At the r2SCAN level, orthorhombic HfCoSi(101) surface [Pnma] (outermost layer Hf₂Si, subsurface Co) shows a moment within spheres of topmost atoms (Co) of 0.28 μB.

According to r2SCAN+U, the (011) surface of SrFe3(PO4)3 [Imma] (ending in Sr over 2 O, half a plane of Fe, O and 2 P) has a moment within spheres of topmost atoms (Fe) of 3.26 μB.

At the r2SCAN level, orthorhombic PuTcB₄(100) surface [Pbam] (outermost layer B (out of PuTcB₂), subsurface B, PuTcB (out of PuTcB₂) and B) shows a moment within spheres of topmost atoms (Pu) of 4.47 μB.

At the r2SCAN level, the (110) surface of Gd2NCl3 [Pbcn] (ending in half a plane of Cl over Cl, pattern: 1 of 2 that end so) shows a moment within spheres of topmost atoms (Gd) of 6.82 μB.